Calculated properties

VN (space group #187), Mg diffusion via vacancies, on the V sublattice, in a pair with one V vacancy; RPBE on r²SCAN geometries (remark: the same calculation in r2SCAN missed its lab check; a structure wasn't relaxed in its final electronic state); activation energy of diffusion at a fixed vacancy concentration: 1.88 eV
Ti3SiC2 (space group P63/mmc), K migration by the vacancy mechanism, on Si's site, paired with a vacancy of Si; optB86b-vdW on r²SCAN geometries (remark: the same calculation in r2SCAN missed its lab check); activation energy of diffusion at a fixed vacancy concentration: 0.95 eV